{"compound": "Ta2Si", "space_group": "I4/mcm", "method": "r2SCAN+SOC", "density of states within about 0.2 eV of the Fermi energy [states/eV per atom]": 0.402}
{"compound": "rhombohedral Ca4Se3", "space_group": "R-3m, rhombohedral", "method": "LDA", "density of states within about 0.2 eV of the Fermi energy [states/eV per atom]": 0.190}
{"compound": "tetragonal MgSnSe2", "space_group": "P4/mmm, tetragonal", "method": "HSE", "density of states within about 0.2 eV of the Fermi energy [states/eV per atom]": 0.038}
{"compound": "beta-ZrSi", "space_group": "Cmcm, orthorhombic", "system": "ε_[001] = -2%, uniaxial", "method": "OFR2", "density of states within about 0.2 eV of the Fermi energy [states/eV per atom]": 0.266, "⟨vF⟩ [10⁵ m/s]": 4.929}
{"compound": "hexagonal Hf4Si2GeZn", "space_group": "P-6m2, hexagonal", "method": "mBEEF", "density of states within about 0.2 eV of the Fermi energy [states/eV per atom]": 0.513}
{"compound": "tetragonal Ti2NbAl5", "space_group": "I4/mmm, tetragonal", "system": "applied [100]–[001] shear of +2.25%", "method": "r²SCAN", "density of states within about 0.2 eV of the Fermi energy [states/eV per atom]": 0.571, "strain energy per atom [meV per atom]": 2.916, "τ [GPa]": 2.606}
{"compound": "rock-salt YSe", "space_group": "Fm-3m, cubic", "method": "PBEsol+SOC", "density of states within about 0.2 eV of the Fermi energy [states/eV per atom]": 0.485, "⟨vF⟩ [10⁵ m/s]": 8.676}
{"compound": "orthorhombic SrPtAs2", "space_group": "Cmcm, orthorhombic", "method": "GGA-PBEsol", "density of states within about 0.2 eV of the Fermi energy [states/eV per atom]": 0.317}
{"compound": "cubic PdFe", "space_group": "Pm-3m, cubic", "method": "GGA-PBEsol", "remark": "not the ground state", "density of states within about 0.2 eV of the Fermi energy [states/eV per atom]": 1.442, "⟨vF⟩ [10⁵ m/s]": 2.745, "DOS spin polarization near EF [%]": -85.51, "elastic constant C11 [GPa]": 126.2, "elastic constant C12 [GPa]": 213.9, "elastic constant C44 [GPa]": 86.06}
{"compound": "BaAgCl6", "space_group": "C2/m", "method": "r²SCAN", "density of states within about 0.2 eV of the Fermi energy [states/eV per atom]": 0.294}
{"compound": "cubic CoAg7", "space_group": "Fm-3m, cubic", "system": "same cell size and shape as CoPd7", "method": "r²SCAN", "density of states within about 0.2 eV of the Fermi energy [states/eV per atom]": 0.280, "DOS spin polarization near EF [%]": -9.92, "largest on-site spin moment [μB]": 1.993}
{"compound": "orthorhombic HfNiSi2", "space_group": "Pmn2_1, orthorhombic", "method": "GGA-PBEsol", "density of states within about 0.2 eV of the Fermi energy [states/eV per atom]": 0.282}